Simulation summary

| compound | symmetry | system | method | ballistic conductance per area (across the (001) plane) [×10¹⁵ S/m²] | ballistic conductance per area (across the (100) plane) [×10¹⁵ S/m²] | ballistic conductance per area (across the (010) plane) [×10¹⁵ S/m²] | ballistic conductance per area (across the (110) plane) [×10¹⁵ S/m²] | ballistic conductance per area (across the (101) plane) [×10¹⁵ S/m²] | ballistic conductance per area (across the (011) plane) [×10¹⁵ S/m²] |
|---|---|---|---|---|---|---|---|---|---|
| LiLaSn2 | No. 63 | r2SCAN-optimized geometry with lattice parameters c < a < b | r2SCAN + spin-orbit coupling | 0.267 | 0.274 | 0.115 | 0.269 | 0.251 | 0.262 |